Calculated properties

Crystal  Space group  Case  Method  Remark  Result
orthorhombic Hf4CuN2  Cmcm, No. 63  temperature: 300, grain: 20, mass of: N, mass: 56.0  Boltzmann equation in the hybrid HSE06, with N's mass set to 56  -  HSE06-BTE average phonon linewidth normalized by frequency at 300 K with mass substitution on one element 0.54 %; wave-like tunneling fraction of κ_L at 300 K from the HSE06 Boltzmann transport equation with one element's atomic mass altered 1.41 %; 4ph share of the total scattering rate of heat-carrying phonons at 300 K (HSE06 phonon BTE, mass substitution on one element) 2.3 %; median mean free path for heat conduction at 300 K from the phonon Boltzmann equation with HSE06 and a modified mass for one element 73.9 nm
SnV4O12  C2/c  -  r2SCAN+rVV10  -  mass per unit volume 4.28 g cm⁻³; E_hull (compound itself excluded from the hull) 35 meV/atom; cohesive energy per atom 5.75 eV atom⁻¹
monoclinic Sc2Ti2N3  C2/m, No. 12  -  r2SCAN, quasi-harmonic to first order  -  r²SCAN orientation-averaged coefficient of linear thermal expansion at 300 K 6.5 ppm/K; average linear thermal expansion coefficient from 300 to 1000 K calculated with r2SCAN 8.0 ppm/K; r2SCAN-calculated mean Grüneisen constant at 300 K 1.36; isochoric temperature derivative of pressure at 300 K from r2SCAN 3.59 MPa/K
monoclinic La5Mo2O12  C2, No. 5  -  Boltzmann equation in r2SCAN+U  -  wave-like tunneling fraction of the lattice thermal conductivity at 300 K from the Boltzmann transport equation with r2SCAN+U 10.51 %; average frequency-normalised phonon broadening at 300 K from r2SCAN+U Boltzmann transport calculations 2.82 %
wurtz-stannite Cu2HgSiS4  -  -  Boltzmann equation in r2SCAN  -  proportion of κ_L due to wave-like phonon tunnelling at 300 K (Boltzmann equation, r2SCAN) 9.87 %; max/min LTC anisotropy at 300 K (DFT-r2SCAN + BTE) 1.44; lattice contribution to the thermal conductivity along the least conducting axis at 300 K, calculated by solving the BTE with the r²SCAN functional 1.18 W m⁻¹ K⁻¹; average phonon linewidth-to-frequency ratio at 300 K from the Boltzmann transport equation with r2SCAN 4.07 %; average lattice thermal conductivity at 300 K (r2SCAN) 1.48 W m⁻¹ K⁻¹
tetragonal Mo2Si  I4/mcm, No. 140  -  r2SCAN  -  bulk modulus K 260 GPa
tetragonal ordered Ge0.25Si0.75  P-4m2, No. 115  -  HSE06  -  calculated lowest direct bandgap 1.20 eV; calculated band gap with SOC 0.88 eV
orthorhombic TaNiGe  Pnma, No. 62  -  r2SCAN  -  G-modulus 84 GPa; E-modulus 223 GPa
monoclinic Y3IrGa3  C2/m, No. 12  -  r2SCAN, for the best-conducting or the mean polarisation  above a zero of ε1 at 0.42 eV that is too damped to count  energy of the lowest-lying plasmon mode for the most conducting or the mean polarization 13.99 eV
orthorhombic Cu2SnSe2S  Cmc21, No. 36  -  r2SCAN  -  V/N 22.2 A^3/atom
orthorhombic Mg2CdS3  Cmc21, No. 36  (100) slab  r2SCAN+rVV10  -  specific surface energy 0.66 J/m²
tetragonal MnFe5Al6  P4/mmm, No. 123  -  r2SCAN  -  magnetic moment per atom 0.04 μ_B/atom
Ba2VN3  Cmce  -  r2SCAN  -  bulk modulus K 80 GPa
W2SiB2  Cmmm  (010) surface  r2SCAN  -  work function 4.49 eV
trigonal SrZn2As2  P-3m1, No. 164  -  TASK  -  calculated offset of the lowest direct gap above the band gap from the TASK meta-GGA 0.00 eV
monoclinic CuNiO2  C2/m, No. 12  -  r2SCAN+U  -  bulk modulus K 175 GPa